First-principles data

HSE06 predicts that substitutional Ni on the Zr site (NiZr) in monoclinic ZrO2 (P21/c) (spin magnetic moments of 2 and 1 μB in charge states +2 and +1, respectively, metastable in charge state +1) (remark: the same atoms are lower as another defect; a real capture probably passes through an excited state; the host also self-traps holes; such barriers missed their lab check, and real ones can be far lower) has a hole capture barrier Eb (classical, CCD, initial charge state q = +1) of 0.05 eV and a Marcus barrier for hole capture in charge state +1 of 0.05 eV.